DFT results

Compound; Space group; System; Theory; Remark; Result
Zn₂HgTe₃; P1, #1; -2.4% uniaxial strain along [001]; r2SCANh; -; calculated smallest direct gap 1.079 eV
In₅AlN₃As₃; P3m1, #156; -; r2SCAN+D3(BJ); -; density of states within about 0.4 eV of the Fermi level 0.145 states/eV per atom
Co₁₀NiPtAl₄; Imm2, #44; -; PBEsol; -; "lattice constant a 5.016 Å; lattice constant b 8.151 Å; lattice constant c 8.844 Å; density 8.735 g/cm³; mean distance to the nearest neighbour 2.439 Å; shortest distance from Ni to its first shell of neighbours 2.446 Å"
Fe₆Sc₂N; P4/mmm, #123; -; LDA; -; "density of states within about 0.2 eV of the Fermi level 0.791 states/eV per atom; spin polarisation near the Fermi level -37.30 %; largest spin moment on one atom 1.829 μB"
C₁₂H₁₂Cl₄AuN₂; P1̄, #2; -; N12; doubtful: it includes the strain energy of another functional's geometry; formation energy -0.18 eV per atom
NbV4Co; F-43m; -; PBEsol; -; bulk modulus 181 GPa
Cd₄Mg₃S₂Se₅; R3m, #160; +1.2% biaxial strain in the (11-20) plane; SevenNet-l3i5+D3(BJ) (machine-learned potential); -; volume 21.1 Å³ per atom
SbSe; P3̄m1, #164; -; optB88-vdW; -; volume 29.3 Å³ per atom